With HSE06, on the structure from r2SCAN+rVV10, of the electrons alone, at long wavelengths, we obtain for CaICl₃ (P2/m) a birefringence in HSE06 of 0.483 and a refractive index in HSE06 of 1.776.